{"compound": "(010) TiGeSi surface", "space_group": "Fdd2", "system": "t_film = 6.4 Å", "method": "GGA-PBEsol", "calculated bandgap energy [eV]": 0.00}
{"compound": "(010) InAl5 surface", "space_group": "C2/m", "system": "t_film = 9.1 Å", "method": "DFT-LDA", "electron work function [eV]": 4.02}
{"compound": "vulcanite (CuTe)", "system": "freestanding sheet, 2 monolayers", "method": "PBE+D3(BJ)", "mean nearest-neighbor separation [Å]": 2.588, "vertical distance between the top and bottom atoms [Å]": 10.68, "average interlayer spacing [Å]": 6.777}
{"compound": "(010) Ba2Sn surface", "space_group": "Pnma", "system": "t_film = 5.5 Å", "method": "WC", "remark": "doubtful: it includes the strain energy of another functional's geometry", "surface formation energy [J m⁻²]": 0.41}
{"compound": "CdZn2Se3", "space_group": "P3m1", "system": "substitutional bismuth on the selenium site (next to 4 Zn), 1-in-12 replacement", "method": "GGA-PBE", "unit cell dimension a [Å]": 4.173, "unit-cell parameter c [Å]": 10.40, "mean dopant–neighbour distance over the 4 closest atoms [Å]": 2.689, "volume change per atom [%]": 2.717}
{"compound": "(11-20) AgAl surface", "space_group": "R-3m", "system": "t_film = 7.4 Å", "method": "EAM (force field)", "surface formation energy [J m⁻²]": 1.13}
{"compound": "ordered Ge0.5Si2.5N4", "space_group": "Pm", "system": "neutral nitrogen monovacancy (site 3 of 8), 28 atoms per supercell", "method": "DFT-LDA", "remark": "doubtful", "total spin moment ms of the cell [Bohr magnetons]": 0.499, "largest atomic spin magnetic moment [Bohr magnetons]": 0.166}
{"compound": "ordered PtGe0.5Si0.5", "space_group": "P21/m", "method": "MACE-MPA-0 (machine-learned potential)", "bulk modulus [GPa]": 171}